Calculations on MoOF4 adsorbed on a full inhibitor layer of (dimethylamino)trimethylsilane (bound by SiMe3(NMe2) → SiC5H14N* + ½ H2; 2.0 per nm²) on bare Mo(110) (1.54 nm² cell) with r2SCAN+rVV10 (remark: the inhibitors move aside, over an unknown barrier) yield a nearest-neighbour distance from the molecule's O to surface Mo of 2.03 Å, a smallest adsorbate–substrate Mo–Mo separation of 2.43 Å, a Δz of the precursor's Mo from the undisturbed layer's top heavy atom, positive above it of -2.5 Å and a Bader charge of the adsorbate of -2.18 e.